formula  symmetry  functional  K$_{0}$ [GPa]
NaPO3NH3  R-3  r²SCAN+rVV10  41
Mn$_{2}$GeO$_{6}$  No. 60  DFT-r2SCAN  247
YBiO4  P2/c  DFT-r2SCAN  134
Bi$_{3}$Ca$_{2}$Ba$_{3}$  No. 193  r²SCAN+rVV10  30
Sr4YBi2AlO12  #2  r²SCAN+rVV10  140
MoSr$_{3}$O$_{6}$  No. 14  DFT-r2SCAN  116
Pa$_{2}$CCl  No. 166  r²SCAN+rVV10  113
Ir$_{7}$Co$_{3}$  No. 12  DFT-r2SCAN  304